Calculated properties

GGA-PBEsol gives platinum monosilicide (PtSi) (space group Fm-3m, cubic) a DOS near E<sub>F</sub> (about ±0.2 eV) of 0.432 states/eV per atom and a mean carrier speed at the Fermi energy of 9.285 10⁵ m/s.
r²SCAN gives InLiO (space group P4/mmm, tetragonal) a formation energy per atom of -1.23 eV/atom.
LDA gives SrMnPb2 (space group I4/mmm) (remark: not the ground state) a DOS near E<sub>F</sub> (about ±0.2 eV) of 0.845 states/eV per atom, a spin polarization ratio near the Fermi energy of -19.26 % and a maximum spin magnetic moment on a single atom of 3.513 Bohr magnetons.
MS2 gives W<sub>2</sub>MoS<sub>5</sub>Se (space group Cm, monoclinic) a directional harmonic mean hole mass ⟨1/m<sub>h</sub>*⟩⁻¹ of 0.680 m_e.
PET-OMAD-S (machine-learned potential) gives Cs<sub>4</sub>HgCdTe<sub>2</sub> (space group R-3m, rhombohedral) ((0001) in-plane biaxial strain of +1%) an E<sub>strained</sub> − E<sub>unstrained</sub> of 0.836 meV atom⁻¹ and an average in-plane normal stress (+ tensile, − compressive) of 0.316 GPa.
GGA-PBE predicts that Ba<sub>3</sub>P<sub>4</sub> (space group Fdd2, orthorhombic) has an effective mass of electrons of 0.73 m_e.
GGA-PBEsol predicts that NiPt (space group P-6m2, hexagonal) (+2.4% strain applied along the [0001] axis) has a net spin moment of 0.54 μB per atom. In the lab, unstrained NiPt (disordered, Fm-3m) shows a saturation moment per atom of 0.25 μB (disordered, vibrating sample magnetometer).
optB86b-vdW predicts that elemental phosphorus (P) (space group Cmce, orthorhombic) ((010) in-plane biaxial strain of +2.4%) has a lowest Γ-point phonon frequency excluding acoustic modes (imaginary reported as negative) of 126.3 1/cm.